Computed values

LC-ωPBE-D3(BJ)/SMD//B3LYP-D4 predicts that the aqueous SiF₃-OSi(OH)₃ + HF₂⁻ reaction (Si–O cleavage, SiO₂ cluster model) (with 2 extra explicit water molecules and 1 M etchant, via an associative route) (remark: this method missed its lab check; in ωB97M-V/SMD it lies below a neighboring minimum, so is no barrier from that side) has a Gibbs energy of the third transition state relative to the separated reactants (H transfer, 25 °C) of -34.1 kJ/mol.

optB88-vdW//rev-vdW-DF2 gives Rh(Me-amd)(CO)2 adsorbed on Rh(111) precovered with 5.7 NH per nm² (1.57 nm² cell, Me-amd: N,N'-dimethylacetamidinate) (remark: the same calculation in rev-vdW-DF2 missed its lab check on clean surfaces; a ligand is bound by another atom than usual) a change in adsorption energy from the clean surface (positive if weaker) of 1.11 eV.

r2SCAN+rVV10 predicts that the band of the scissor of SiH2 bonded to two O (one mode per cell) at the reacting site after the step O-H* + O-SiH3* → (O)2SiH2* + H2 (earlier: SiH3(NiPr2) binds at O-H and loses NiPr2 as HNiPr2) on amorphous InGaZnO₄ slab bearing 6.9 OH per square nanometer of surface (slab model with a cell area of 1.2 nm²) (remark: not checked against measurements; one small patch, and a learned potential made the glass; the product may have lower forms) has an infrared intensity (per cell, field normal to the surface) of 50 km/mol.

TASK predicts that Ga on Al's site near the interface of Al2O3 on GaN(0001) (1.7 Å into the amorphous Al2O3 from interface 1, the Ga face, (0001), of GaN against Al2O3, at a site bonded to 5 O) (remark: one site in one model; shallow levels aren't counted; includes a wider rearrangement of the stack) has a stable charge across the gap of GaN of 0.00 e.

PBEsol on HSE06 geometries gives Ge on Al's site next to a vacancy of N in wurtzite AlN in P63mc (charge -1, spin 1/2, about Cs symmetry, nucleus: Al with 4 N at 1.89 to 1.90 Å, 3.27 Å from the atom with the most spin, mean of 2 alike) (remark: this charge is never the stable one; the sign means little, as η is near 1) a quadrupole coupling eQVzz/h of ²⁷Al of -1.76 MHz.

hybrid DFT (HSE06) gives H interstitial near the interface of a-SiO₂ and the (-201) face of β-phase Ga₂O₃ (5.9 Å into the amorphous SiO2 from interface 2, bonded to 1 O at charge +1, bonded to 1 Si at charge -1, Fermi level at the VBM of β-Ga2O3, against H2 molecules) (remark: one site in one model; includes a wider rearrangement of the stack; not converged with the cell's size; not checked against measurements) a formation energy (charge -1) of 4.04 eV.

HISS predicts that a silicon monovacancy near the interface of Si₂N₂O with the (001) face of silicon (3.5 angstroms inside the silicon from interface 1) (remark: one site in one model; one charge is only metastable; the same calculation in HSE06 missed its lab check) has a transition level above valence band of Si (-2/-3) of 1.99 eV.

DFT (r2SCAN) predicts that polar orthorhombic (Pca21) Hf0.5Zr0.5O2 with Ba on 3.12% of the cation sites and compensating vacancies on 1.56% of the O sites ((001) film at 0% biaxial strain, one quasi-random Zr16Hf15BaO63 cell, uniform polarization reversal through the tetragonal structure) (remark: the same calculation in r2SCAN+rVV10 missed its lab check; the tetragonal structure is no minimum here, so the path may pass by others; real films switch at far lower fields) has an intrinsic coercive field from the path's steepest slope (forward) of 12.0 MV/cm and an intrinsic coercive field from the path's steepest slope (backward) of 5.6 MV/cm.

r2SCAN on HSE06 geometries gives S on O's site next to Sr on Hf's site in monoclinic HfO2 in P21/c (charge -1, spin 1/2, on the O site with 3 Hf at a mean 2.08 Å, about C1 symmetry, nucleus: O with 3 Hf at 2.07 to 2.20 Å and 1 Sr at 2.42 Å, 3.02 Å from the atom with the most spin) (remark: this charge is never the stable one) a quadrupole coupling eQVzz/h of ¹⁷O of 0.96 MHz and a net spin on the atom (in its Voronoi cell) of 0.030 electrons.

PBEsol on HSE06 geometries gives Si on Hf's site next to a vacancy of Hf in HfSiO4 in I41/amd (charge 0, spin 1, about C1 symmetry, nucleus: Hf with 8 O at 1.98 to 2.38 Å, 3.98 Å from the atom with the most spin) a net spin on the atom (in its Voronoi cell) of -0.009 electrons.

DFT (r2SCAN) gives an O atom (bonded to 3 In and 1 Zn at 2.17 to 2.44 Å) in amorphous In-Ga-Zn oxide (In:Ga:Zn = 10:1:1) (defect-free, quenched sample 6) (remark: such values missed their lab check; a learned potential made the glass; the sign means little, as η is near 1) a quadrupole coupling C_Q of ¹⁷O of -1.53 MHz and a field-gradient asymmetry η of 0.92.

r2SCAN+rVV10 gives a C atom (bonded to 3 H and C) of intact adsorbed EtI on clean Co(0001) surface (surface concentration Γ = 1.19 nm⁻²) (remark: at best metastable, as a reacted form is lower) a shortest bond length C-H of 1.09 Å, a longest bond length C-H of 1.10 Å, a bond length C-C of 1.50 Å and a height above the adsorbate-free surface's top heavy atom of 3.7 Å.

DFT (LDA) gives centrosymmetric orthorhombic (Pbcn) HfO₂ with Sc dopants on 12.5% and Mo dopants on 6.25% of the metal sites (σ = 0, single SQS configuration, Hf₂₆Sc₄Mo₂O₆₄) (remark: not checked against measurements) an energy relative to the polar Pca21 phase of 91.0 meV per formula unit.

harmonic transition-state theory on RPBE//rev-vdW-DF2 gives the reaction SiHCl3* → SiHCl2* + Cl* on Si-terminated CoSi2(111) precovered with 3.6 CO per nm² (1.12 nm² cell) (remark: the reactant is unbound in this method, so this means little) a log10 of the forward rate constant in s⁻¹ (200 °C) of -2.3, a log10 of the forward rate constant in s⁻¹ (300 °C) of 0.3 and a log10 of the forward rate constant in s⁻¹ (400 °C) of 2.1.

r2SCAN with half a core hole predicts that a random O atom in a-InZnO (In:Zn = 1:5) (no defects) (remark: such values missed their lab check; a learned potential made the glass) has a centroid of the O K-edge absorption (over 528 to 548 eV, with 1 eV broadening, calibrated to ZnO's measured peak, mean over the 6 sites where it's bonded to 2 In and 2 Zn) of 538.72 eV, a centroid of the O K-edge absorption (over 528 to 548 eV, with 1 eV broadening, calibrated to ZnO's measured peak, mean over the 4 sites where it's bonded to 1 In and 2 Zn) of 538.46 eV, a centroid of the O K-edge absorption (over 528 to 548 eV, with 1 eV broadening, calibrated to ZnO's measured peak, mean over the 20 sites where it's bonded to 1 In and 3 Zn) of 538.82 eV and a centroid of the O K-edge absorption (over 528 to 548 eV, with 1 eV broadening, calibrated to ZnO's measured peak, mean over the 16 sites where it's bonded to 4 Zn) of 538.80 eV.

r2SCAN molecular dynamics predicts that the N recoil in Si₂N₂O (sinoite phase, lattice parameters c < b < a, knock-on atom bound to 3 Si, supercell of 200 atoms at 0 K, launched with 24.8 eV in the [0.24 -0.08 -1] direction, 35° from head-on toward a bonded neighbour, Si atom 1.4 Å ahead and 1.0 Å off the launch line, single run) has a number of vacant N sites left of 1, a number of vacant O sites left of 0.00, a number of vacant Si sites left of 0.00, a number of atoms left out of place (interstitial, shifted or on another element's site) of 1, a number of atoms that took a like atom's site of 0.00 and a final distance of the struck atom from its site of 4.1 Å.

PBEsol ΔSCF on r2SCAN+rVV10 geometries predicts that a C atom (bonded to 2 H and C, and to Cu of the surface; one of 2 alike) of intact adsorbed C2H4 on clean Cu(100) surface (surface concentration Γ = 0.99 nm⁻²) has a core-level C 1s binding energy (from the Fermi level, calibrated to one measured line) of 284.10 eV.

hybrid DFT (HSE06) gives interstitial O near the interfaces of the Si(001)/SiO₂/Hf₀.₅Zr₀.₅O₂ stack (6.5 Å into the Si from interface 1, the upper (001) face of Si against SiO2, bonded to 2 Si at charge 0) (remark: one site in one model) a net spin moment (charge state 0) of 0.00 μB, a length of the O atom's shortest bond, to Si (charge state 0) of 1.610 Å and an intrinsic atomic orbital (IAO) charge of the O atom (charge state 0) of -0.92 e.

r2SCAN molecular dynamics predicts that the recoil ejection of TiO from the surface of clean TiN(100) surface after addition of 8.4 O/nm² (16.47 eV outward normal kick, whole TiO moiety with shared ligands, anchored by 1 Ti-N, 3 Ti-O and 1 O-Ti bonds, Ti 0.25 Å below the highest atom, 0.71 nm² cell, 0 K, 1 trajectory) has a rise of the TiO (at 79.26 fs) of 3.51 Å, a rise of the TiO (at 100.94 fs) of 4.01 Å and a rise of the TiO (at 126.43 fs) of 4.51 Å.

HSE06 on r2SCAN geometries predicts that an In atom (bonded to 6 O at 2.06 to 2.34 Å) in amorphous phase of In-Ga-Zn-O with 1:2:1 cation stoichiometry (quenched structure 7, no defects) (remark: such values missed their lab check, which had only other elements; a learned potential made the glass) has a quadrupole coupling C_Q of ¹¹⁵In of 230 MHz.

DFT (r2SCAN) gives a nitrogen atom occupying an arsenic lattice site complexed with a magnesium atom occupying a gallium lattice site in zincblende GaAs in F-43m (most stable geometry for each charge state) a lowest principal value of the elastic dipole (positive if it expands the crystal) (charge -1, Fermi level at the valence band top) of -11.6 eV, a middle principal value of the elastic dipole (positive if it expands the crystal) (charge -1, Fermi level at the valence band top) of -11.6 eV and a highest principal value of the elastic dipole (positive if it expands the crystal) (charge -1, Fermi level at the valence band top) of -8.9 eV.

DFT (r2SCAN) gives C_Si near the nitrided SiO₂/4H-SiC(11-20) heterointerface (2.3 Å into the 4H-SiC from interface 1, at a site bonded to 3 C + 1 N, Fermi level at the VBM of 4H-SiC, against graphite and Si) (remark: one site in one model; not checked against measurements) a formation energy (charge +1) of 4.93 eV, a formation energy (charge 0) of 4.45 eV, a formation energy (charge -1) of 7.25 eV and a formation energy (charge -2) of 10.25 eV.

DFT (PBEsol) predicts that Mo substituting for Ir at the Σ3 (111)[1-10] symmetric tilt grain boundary in CsCl-type IrAl (one solute atom per 0.62 nm²) (remark: not checked against measurements; the fracture surfaces are metastable) has a Rice-Wang change in the work of separation per solute atom (negative if embrittling) (solute at its most stable site on either fracture surface) of -0.88 eV.

r2SCAN molecular dynamics predicts that the recoil ejection of GeHSiF3 from the surface of Si0.5Ge0.5(100)-(2×1), with one H on each dimer atom, then modified (added HF: 3.3 per nm²) (kick along the outward normal to the group GeHSiF3 as a whole, which has 2 Ge-Ge bonds to the surface and whose Ge lies 3.13 Å below the highest atom, 1.22 nm² cell at 0 K, one trajectory after a recoil of 6.279 eV) has a magnetic moment within the GeHSiF3's atomic spheres (at 19.3 fs) of 0.00 μB, a magnetic moment within the GeHSiF3's atomic spheres (at 40.3 fs) of 0.00 μB, a magnetic moment within the GeHSiF3's atomic spheres (at 64.3 fs) of 0.00 μB, a magnetic moment within the GeHSiF3's atomic spheres (at 95.8 fs) of 0.02 μB, a magnetic moment within the GeHSiF3's atomic spheres (at 143.8 fs) of 0.26 μB and a magnetic moment within the GeHSiF3's atomic spheres (at 224.8 fs) of 0.00 μB.

r2SCAN+rVV10 gives the band of the antisymmetric Ga-C stretch of CH3 bonded to Ga (one mode per cell) at the reacting site after the step GaMe3 → GaMe2* + Me* on bare Ir(111) (1.0 nm² cell) (remark: not checked against measurements; the product may have lower forms) an infrared intensity (per cell, field normal to the surface) of 0.1 km/mol.

optB88-vdW//rev-vdW-DF2 predicts that bond cleavage in CoCl₂* yielding CoCl* and Cl* on the Al/Co-terminated (110) facet of CoAl decorated with Co adatoms at 17.6 nm⁻² (periodic surface cell of 0.91 square nanometres) (remark: the same calculation in rev-vdW-DF2 missed its lab check on clean surfaces' barriers; it may split as it lands; the barrier may be too high, as the path starts above the reactants' lowest state) has an activation barrier from the adsorbed reactant of 0.35 eV.

r2SCAN+rVV10 gives the reaction N-H* + N-Ti(OiPr)3* → (N)2Ti(OiPr)2* + iPrOH (later ligand exchange; following N-H* + Ti(OiPr)4 → N-Ti(OiPr)3* + iPrOH; the grafted Ti is bonded to one NH of the surface) on β-Si₃N₄(0001) functionalized with 6.0 NH₂ and 6.0 NH per square nanometer (computational cell spanning 1.50 nm^2) a highest occupied level of the slab (before the step, relative to vacuum) of -4.33 eV, a lowest unoccupied level of the slab (before the step, relative to vacuum) of -1.66 eV and a change in the cell's outward dipole (at the transition state, from the surface before the step) of -0.12 e Å.

ωB97M-V/SMD//B3LYP-D4 predicts that H-rich nitride or polysilazane cluster SiH₂(NH₂)-H: Si-H bond cleavage by aqueous HF₂⁻ (with 3 extra explicit water molecules and 1 M etchant, via an associative route) (remark: this method missed its lab check; probably overstates the barrier, as another protonated group would leave first) has a Gibbs energy barrier at 25 °C (largest rise from the reactants or any minimum reached first) of 65.3 kJ/mol and a log10 of the Eyring rate per bond in s⁻¹ (25 °C, 1 mol/L of etchant) of 1.4.

r2SCAN on r2SCAN+rVV10 geometries predicts that the adsorbed product of the step O-H* + ZrCp(NMe2)3 → O-Zr(C5H5)(NMe2)2* + HNMe2 on hydroxylated α-Al₂O₃(0001) (5.1 terminal OH/nm², 5.1 bridging OH/nm²) (surface concentration Γ = 0.73 nm⁻²) (remark: the product may have lower forms) has a shift of the vacuum level by the adsorbate (relative to the adsorbate-free surface) of -1.35 eV.

optB88-vdW//rev-vdW-DF2 gives RuF₅* → RuF₄* + F* on a RuSi(110) slab (CsCl type, Ru/Si-terminated) with a preadsorbed F coverage of 10.3 nm⁻² (periodic surface cell of 0.97 square nanometres) (remark: the same calculation in rev-vdW-DF2 missed its lab check on clean surfaces' barriers; the layer has a lower arrangement that the search missed; the surface itself rearranges; counts from the reactant's rearranged layer; the top may be too high, as its layer is in a higher form than the reactant's; the search may have missed a lower arrangement of the layer; may include a further rebuilding of the surface; the layer is metastable; no saddle was found on the path) an energy of the proposed path's top less that on the clean surface, both relative to the gas of 0.01 eV.

DFT (PBEsol) predicts that the band of the Si-O stretch of OH bonded to Si (2 modes per cell) at the reacting site after the step Hf-O-H* + InMe3 → Hf-O-InMe2* + CH4 (earlier: HfCl4 binds at O-H and loses Cl as HCl, then H2O replaces the grafted group's Cl with OH, releasing HCl (three times)) on α-cristobalite SiO2(101) with 4.9 single silanols per nm² (1.6 nm² cell) (remark: such values missed their lab check in r2SCAN+rVV10; noisy force constants; the product may have lower forms) has a harmonic wavenumber (intensity-weighted mean) of 941 cm-1.

r2SCAN+rVV10 on rev-vdW-DF2 geometries predicts that an ordered monolayer of the thiol C4H10S (R-SH → RS* + ½ H2, R = butyl) on uncovered β-Mo₂N (001) surface (3.69 molecules/nm², 2 per cell) (remark: this kind of calculation missed its lab check; r2SCAN+rVV10's magnetism here may be an artefact; such changes were mostly too negative) has a change in work function on coating of -1.29 eV.